First-principles data

tiemannite (mercuric selenide) (+1% (110) biaxial strain) was studied in r²SCAN, where its energy relative to the unstrained cell equals 1.268 meV/atom and its mean in-plane stress, positive in tension equals 0.705 GPa. Within SOGGA, Nb6CN5 (P-6m2) is found to have a density of states within about 0.4 eV of the Fermi level of 0.287 states/eV per atom.